| Formula | Symmetry | System | Method | Remark | Result | experiment |
|---|---|---|---|---|---|---|
| Nd2Ni4AlSi3 | P-4m2 | - | PET-OMat-S (machine-learned potential) | - | isotropic shear modulus μ (Hill approximation) 53.85 GPa; E_Hill 141.1 GPa; C11 200.3 GPa; C12 63.42 GPa; C13 105.3 GPa; C33 166.6 GPa | - |
| MnZnF4 | C2/c | - | PBEsol | - | cell volume per atom 11.6 A^3/atom | - |
| Zr2MnPt9 | P4/mmm | - | HISS | - | density of states within about 0.4 eV of the Fermi energy 0.292 states/eV per atom; spin polarization near E_F -20.62 %; maximum site-projected spin moment 4.513 μB | - |
| KMn3O6 | C2/m | - | TASK | - | net spin moment 1.00 μB per atom | - |
| TiPt3Al5 | Imm2 | - | r2SCAN | - | longest Ti bond length in the first coordination shell 2.569 angstrom | - |
| wurtzite MgS | P63mc | - | PET-OMAD-S (machine-learned potential) | - | ΔH_f -1.43 eV/atom | MgS (Fm-3m): formation enthalpy = -351.6 kJ/mol (298 K) |
| CaYFe2O5 | P4/mmm | - | PBEsol | - | polycrystalline shear wave velocity 3.468 km/s; Debye temperature from elastic constants 516.0 K | - |
| CuScSnSe4 | Imma | - | PET-OMat-S (machine-learned potential) | - | bulk modulus 58 GPa | - |
| Ti3Nb3Pd2 | R32 | - | MS0 | - | 589 nm reflectivity 70.23 %; optical constant n at 589 nm 2.840; k at 589 nm 4.839; optical constant n at 193 nm 1.158; k at 193 nm 2.533 | - |
| Nb2Au3 | I4/mmm | - | r²SCAN-L | - | calculated E_g 0.00 eV | - |
| RbCu4Bi3 | P4/mmm | - | HSE06 | - | calculated E_g 0.00 eV | - |
| Mn4Se3S | P-43m | - | HSE06 | not the ground state; doubtful: it includes the strain energy of another functional's geometry | ΔH_f -1.02 eV/atom | - |
| Ba3FeSn2O9 | P-3m1 | pressurized to 10 GPa | PBEsol+SOC | doubtful: the smearing may have much effect on the result | net spin moment 0.27 μB per atom | - |
| CdZn2O3 | P3m1 | at the lattice parameters of MgZn2O3 | r2SCAN | - | calculated E_g^dir 0.456 eV | - |
| stannite BeCu2SnSe4 | I-42m | - | MS0 | - | calculated E_g 0.00 eV | - |
| InAl2P3 | C2/m | pressurized to 0.5 GPa | HSE06 | - | calculated E_g 1.19 eV | - |
| RuRhCo6 | Pmm2 | -1% biaxial strain in the (001) plane | PBEsol | - | longest Rh bond length in the first coordination shell 2.563 angstrom; ε_⊥ (normal to the (001) plane) 0.770 % | - |
| Ta3CrAl2C2 | P3m1 | biaxially strained by +3% in the (0001) plane, cell otherwise fixed | PBEsol | - | density of states within about 0.2 eV of the Fermi energy 0.487 states/eV per atom; E_strain 32.86 meV per atom; mean biaxial stress (tension positive) 11.97 GPa | - |
| Sc2Ti3N4 | P-3m1 | -1% isotropic strain within the (0001) plane | optPBE-vdW | - | density of states within about 0.2 eV of the Fermi energy 0.476 states/eV per atom; E_strain 3.467 meV per atom; mean biaxial stress (tension positive) -4.644 GPa | - |
| Cd4Te3Se | P-43m | biaxially strained by +1.6% in the (001) plane, cell otherwise fixed | bond-order (force field) | - | E_strain 4.450 meV per atom; mean biaxial stress (tension positive) 1.337 GPa | - |
| PdSnTeSe3 | P21 | uniaxially strained by +1% along [010] | PBEsol | - | density of states within about 0.4 eV of the Fermi energy 0.333 states/eV per atom; E_strain 0.390 meV per atom; uniaxial tensile stress (negative in compression) 0.241 GPa | - |
| HNiS2 | Pmn21 | - | optB88-vdW | - | density of states within about 0.2 eV of the Fermi energy 0.259 states/eV per atom | - |
| NiCu6Ge | P-6m2 | at the lattice parameters of PdCu6Ge | r2SCAN | - | density of states within about 0.2 eV of the Fermi energy 0.359 states/eV per atom | - |
| 2H-niobium disulphide | P63/mmc | +0.75% isotropic strain within the (0001) plane | r²SCAN+D3(BJ) | - | cell volume per atom 19.3 A^3/atom | - |
| Ti7W5 | Cmmm | +3% isotropic strain within the (001) plane | r2SCAN | - | longest Ti bond length in the first coordination shell 3.655 angstrom; ε_⊥ (normal to the (001) plane) -2.908 % | - |
| Cu2GaInO4 | P-3m1 | - | SevenNet-l3i5 (machine-learned potential) | - | bulk modulus 140 GPa | - |
| Pb5SnS3Te3 | P3m1 | +2.4% uniaxial strain along [0001], other dimensions held | B3LYP | - | calculated E_g^dir 1.479 eV | - |
| RuNiAl | P3m1 | - | PBEsol | - | bulk modulus 193 GPa | - |
| C6H18B3Cl6N3Ge3 | R3c | - | LAK | doubtful: it includes the strain energy of another functional's geometry | ΔH_f -0.59 eV/atom | - |
| CsCuBr2I | I4/mmm | - | PBEsol | doubtful: the gap is so narrow that the bands may be crossed or inverted | calculated E_g 0.13 eV | - |
| Cu3Mg | Pm-3m | - | optB86b-vdW | - | lowest zone-center optical phonon frequency (negative if imaginary) 147.8 1/cm | - |
| Ni4B3 | Pnma | pressurized to 3 GPa | r2SCAN | - | calculated E_g 0.00 eV | - |